DFT results

compound & symmetry & theory & calculated E$_g$ [eV] \\
\hline
MoNbS$_2$Se$_2$ & Cm & r²SCAN+D3(BJ)-ATM & 0.00 \\